DFT results

r2SCAN+rVV10 predicts that PuRbGeS4 (P-1) has a magnitude of the spin contribution to the plutonium magnetic moment in the presence of SOC of 4.59 μ_B and a net spin moment μS from a spin-orbit calculation of 4.85 μB per formula unit.
DFT (r2SCAN) predicts that Pd4Cu4Au3 (Immm) has a formation enthalpy of -0.10 eV per atom.
r2SCAN+U predicts that Co3B7O13Br (F222) has a formation enthalpy of -2.30 eV per atom.
r2SCAN+SOC predicts that NaK2BrF2 (P4/mmm) has a valence-band spin splitting Δv of 0.00 meV, a spin-splitting parameter α of the valence band of 0.00 eV Å, a spin splitting of the conduction band of 0.00 meV and a spin-splitting parameter α of the conduction band of 0.00 eV Å.